VPd3 [Pm-3m], molybdenum-for-vanadium substitution (Mo_V), 25% Mo by PBEsol+DMFT -> long-time d-shell moment in the paramagnet (maximum over sites) 2.038 Bohr magnetons, largest instantaneous d-shell magnetic moment 2.581 Bohr magnetons
CsCl-type TiCo, silver-for-titanium substitution (AgTi), 1 in 16 by PBEsol+DMFT -> long-time d-shell moment in the paramagnet (maximum over sites) 0.527 Bohr magnetons, largest instantaneous d-shell magnetic moment 1.624 Bohr magnetons
Ca4Rh3H12 [Im-3m], oxygen-for-hydrogen substitution (OH) (1-fold site), 1 in 24 by PBEsol+DMFT -> long-time d-shell moment in the paramagnet (maximum over sites) 0.079 Bohr magnetons, largest instantaneous d-shell magnetic moment 1.072 Bohr magnetons
CoCrP2 [P21/m] by PBEsol+DMFT -> long-time d-shell moment in the paramagnet (maximum over sites) 0.309 Bohr magnetons, largest instantaneous d-shell magnetic moment 1.887 Bohr magnetons, quasiparticle mass renormalisation 1.321
NiPtAl4 [P4/mmm] by PBEsol+DMFT -> long-time d-shell moment in the paramagnet (maximum over sites) 0.031 Bohr magnetons, largest instantaneous d-shell magnetic moment 0.936 Bohr magnetons, quasiparticle mass renormalisation 1.032
molybdenum(IV) bromide (MoBr4) [C2/m] by PBEsol+DMFT -> long-time d-shell moment in the paramagnet (maximum over sites) 0.807 Bohr magnetons, largest instantaneous d-shell magnetic moment 1.883 Bohr magnetons
MnPt2Al4 [R-3m], neutral aluminum interstitial (Al_i), 28-atom cell by PBEsol+DMFT -> long-time d-shell moment in the paramagnet (maximum over sites) 2.484 Bohr magnetons, largest instantaneous d-shell magnetic moment 2.896 Bohr magnetons
ordered W0.2Mo0.8N [P-6m2] by PBEsol+DMFT -> long-time d-shell moment in the paramagnet (maximum over sites) 0.105 Bohr magnetons, largest instantaneous d-shell magnetic moment 1.707 Bohr magnetons
B2 CoFe [Pm-3m], lithium-for-iron substitution (LiFe), 1 in 16 by PBEsol+DMFT -> long-time d-shell moment in the paramagnet (maximum over sites) 2.438 Bohr magnetons, largest instantaneous d-shell magnetic moment 2.704 Bohr magnetons
PdFeOTe [P4/nmm], (101) surface, 10.5 Å film by PBEsol+DMFT (remark: doubtful: the cells may differ in a second way, such as a distortion that only some of them made, so their differences needn't come from the stated change) -> long-time d-shell moment in the paramagnet (maximum over sites) 3.664 Bohr magnetons, largest instantaneous d-shell magnetic moment 3.711 Bohr magnetons
PdPt2Ni5 [Cmmm] by PBEsol+DMFT -> long-time d-shell moment in the paramagnet (maximum over sites) 0.357 Bohr magnetons, largest instantaneous d-shell magnetic moment 1.060 Bohr magnetons, quasiparticle mass renormalisation 1.952
ZrTiAs2Te2 [Imm2] by PBEsol+DMFT -> long-time d-shell moment in the paramagnet (maximum over sites) 0.000 Bohr magnetons, largest instantaneous d-shell magnetic moment 1.607 Bohr magnetons